crystal  symmetry  case  method  remark  vertical PL energy, conduction band electron captured by the defect at q = +5 [eV]  vertical photoionisation energy for electron release from charge state +4 [eV]
monoclinic HfO2  P21/c  interstitial Ta, net spin 0 μB at charge +5 and 1 μB at charge +4  HISS  the same atoms are lower as another defect; an unsure charge correction; such values missed their lab check  2.87  4.89